HSE06 hybrid DFT predicts that BiCoS (Pmn21, No. 31) ((010) in-plane biaxial strain of +1.5%) has an energy relative to the unstrained cell of 5.239 meV/atom and a mean in-plane stress, positive in tension of 3.014 GPa.